Simulation summary

HSE06-D3(BJ)//r2SCAN+rVV10 gives the ligand transfer F* + AlCl(CH3)2 → Cl* + AlF(CH3)2, which hands Cl to a top Al atom (originally bonded to 5 F) on AlF3 in the amorphous phase (1.39 nm² cell) (remark: not checked against measurements; one site of one small amorphous model) an E_ads before reaction (negative = bound) of -2.05 eV, an energy change of reaction, separated reactants to products after desorption of 0.09 eV, an energy of the adsorbed product state with respect to the separated reactants of -1.11 eV and an energy to desorb the gaseous product of 1.20 eV.

ωB97M-V//r2SCAN+rVV10 predicts that the reaction O-GaMe2* + H2O → O-GaMe(OH)* + CH4 (co-reactant's ligand exchange; following O-H* + GaMe3 → O-GaMe2* + CH4; the grafted Ga is bonded to one O and one OH of the surface) on hydroxylated β-Ga2O3(010) surface (5.8 terminal OH nm⁻², 5.8 bridging OH nm⁻²) (1.37 nm² cell) (remark: not checked against measurements) has an E_ads before reaction (negative = bound) of -0.85 eV, an energy change on going from the separated reactants to the separated products of -1.00 eV, a ΔE_rxn from the separated reactants to the separated products, at the most favourable site found of -1.72 eV, a pre-desorption reaction energy, from separated reactants to adsorbed products of -1.14 eV and a desorption energy of the volatile product of 0.14 eV.

HSE06-D3(BJ)//r2SCAN+rVV10 gives the etch step (*Si)3SiH + HCl(g) → (*Si)2SiHCl + *SiH (HCl breaking the Si-Si back bond) on Si(111) with every top Si atom bearing a single H (1.15 nm² cell) (remark: not checked against measurements) an E_ads before reaction (negative = bound) of -0.17 eV and a product energy with respect to the separated reactants of 0.00 eV.

r2SCAN+rVV10 gives the reaction O-HfCl3* + Me2NNH2 → O-HfCl2(NHNMe2)* + HCl (co-reactant's ligand exchange; following O-H* + HfCl4 → O-HfCl3* + HCl; the grafted Hf is bonded to one O and one OH of the surface) on low-cristobalite SiO2(101) with 4.9 single silanol groups per square nanometre (1.63 nm² cell) (remark: not checked against measurements) an E_ads before reaction (negative = bound) of -1.22 eV, an energy change on going from the separated reactants to the separated products of 0.20 eV, a pre-desorption reaction energy, from separated reactants to adsorbed products of -0.21 eV and a desorption energy of the volatile product of 0.42 eV.

r2SCAN+rVV10 predicts that the reaction BH3(g) → BH2* + H* (dissociative adsorption) at the two atoms of one dimer (bare Ge and bare Ge) on H/Si(001)-(2×1), H-covered everywhere but the reaction site (2.36 nm² cell) (remark: not checked against measurements) has an E_ads before reaction (negative = bound) of -1.66 eV and an E_rxn (product vs. separated reactants) of -1.82 eV.

r2SCAN+rVV10 predicts that the reaction Hf(NMe2)4 → Hf(NMe2)3* + NMe2* (dissociative adsorption) on pristine GaAs(110) surface (1.35 nm² cell) (remark: not checked against measurements) has an E_ads before reaction (negative = bound) of -2.05 eV, an E_rxn (product vs. separated reactants) of -1.21 eV and an E(product, best site found) − E(separated reactants) of -1.67 eV.

rev-vdW-DF2//r2SCAN+rVV10 gives the etch step (*N)SiF3 + HF(g) → *NH + SiF4(g) (HF breaking the last Si-N back bond; once the site has reacted with 2 HF) on β-Si3N4(0001) with 6.0 OH and 6.0 NH per nm² (1.50 nm² cell) (remark: not checked against measurements; the reference surface relaxed to a lower form; the surface is metastable, as it has a lower form) an adsorption energy E_ads before reaction (negative = exothermic) of -0.63 eV, a ΣE(isolated products) − ΣE(isolated reactants) of -0.73 eV, an energy change on forming the adsorbed products from the separated reactants of -0.94 eV and an E_des of the gaseous product of 0.21 eV.

RPBE//r2SCAN+rVV10 predicts that the ligand transfer F* + AlCl(CH3)2 → CH3* + AlFCl(CH3), which hands CH3 to a top Zn atom (originally bonded to 4 F and 1 O) on fluorinated wurtzite ZnO (10-10) surface with an F coverage of 11.9 nm⁻² (1.34 nm² cell) (remark: not checked against measurements; the surface is metastable, as it has a lower form) has an E_ads before reaction (negative = bound) of -0.59 eV, an energy change of reaction, separated reactants to products after desorption of -0.20 eV, an energy of the adsorbed product state with respect to the separated reactants of -0.73 eV, an energy to desorb the gaseous product of 0.53 eV and an energy change of reaction at infinite separation of reactants and products, using the lowest-energy form of the surface found of -0.64 eV.